W(110) with a terrace F density of 3.5 per nm², etch step *WO2 + *F → WO2F(g) (the W is an adatom, and takes F from the terrace), 1.13 nm^2 surface supercell by RPBE//r2SCAN+rVV10 (remark: not checked against measurements; a higher saddle may lie on the way; the open-shell product is less sure) → overall energy barrier, desorption included (largest energy rise from any state to any later state) 3.80 eV
hydrogenated silicon nitride glass (SiN:H, H atomic fraction 20%) represented by Si44N62H26, reaction Si-H + CH3OH → Si-OCH3 + H2 of one molecule with one Si-H bond, averaged over 3 representative bonds by rev-vdW-DF2 on r2SCAN+rVV10 geometries (remark: the same calculation in r2SCAN+rVV10 missed its lab check on reaction energies; the glass is a bond-switching model) → net reaction energy (zero at infinitely separated molecule and glass, byproduct evolved as free gas, exothermic negative) -0.43 eV
a-Ga-Zn-O (cation ratio Ga:Zn = 1:5), Ga atom (neighbours O at 1.86, 1.86 and 1.87 Å; nearest metal Zn at 2.96 Å; 1.63 Å from the defect) with the most spin in its sphere at an O vacancy (charge +1; the missing O was bonded to 2 Ga and 1 Zn; nearest metals Ga at 1.6 Å, Zn at 2.0 Å, Ga at 2.9 Å, Zn at 3.0 Å and Ga at 3.4 Å) by r2SCAN meta-GGA (remark: not checked against measurements; a learned potential made the glass; this method's Ga and In couplings were 30 to 70% too small in two measured radicals; the isotropic part lacks core polarization; this form is never the stable one in HSE06) → isotropic component of the ⁶⁹Ga hyperfine coupling tensor 1926 MHz, ⁶⁹Ga hyperfine tensor eigenvalue closest to zero 1856 MHz, ⁶⁹Ga hyperfine tensor eigenvalue of second-largest magnitude 1859 MHz, principal value of A(⁶⁹Ga) with the largest magnitude 2065 MHz
the gas-phase reaction ZnCl(NEtMe) → Zn(NEtMe) + Cl by r2SCAN-D4//PBE0-D3(BJ) → ΔH_diss(298 K) of the bond 443.1 kJ/mol
reaction TiBr* + H* → Ti* + HBr* on Si-terminated C54-TiSi2(111) by harmonic transition-state theory on rev-vdW-DF2 (remark: this method missed its lab check on barriers) → log10 of the site-normalized forward rate constant in s⁻¹ at unit coverages, 200 °C -10.0, log10 of the site-normalized forward rate constant in s⁻¹ at unit coverages, 300 °C -5.9, log10 of the site-normalized forward rate constant in s⁻¹ at unit coverages, 400 °C -3.1, log10 of the site-normalized backward rate constant in s⁻¹ at unit coverages, 300 °C 12.5
substitutional Cl at the O site in amorphous In2O3, O site initially coordinated by four In (2.09, 2.14, 2.21, 2.27 Å), Fermi level at the CBM, chemical potentials from ½Cl2 and ½O2 by HISS (remark: a learned potential made the glass; not checked against measurements; one site in one model; a lower form of another sort isn't counted) → formation energy at charge +1 2.09 eV
gaseous BCl2(SMe), name: dichloro(methanethiolato)borane by binary-encounter-Bethe (BEB) theory on Hartree-Fock orbitals with an ωB97M-V threshold (remark: not checked against measurements) → σ_ion (total, electron impact, 10 eV) 0.0189 Å², σ_ion (total, electron impact, 12 eV) 0.370 Å², σ_ion (total, electron impact, 15 eV) 1.74 Å², σ_ion (total, electron impact, 20 eV) 4.95 Å², σ_ion (total, electron impact, 30 eV) 9.49 Å², σ_ion (total, electron impact, 50 eV) 13.1 Å²
amorphous In-Ga-Zn oxide (In:Ga:Zn = 5:1:3), Ga atom (bonded to 4 O at 1.85 to 1.91 Å), defect-free, quenched sample 2 by HSE06 on r2SCAN geometries (remark: such values missed their lab check; a learned potential made the glass) → ⁷¹Ga NMR quadrupolar coupling parameter C_Q -12.5 MHz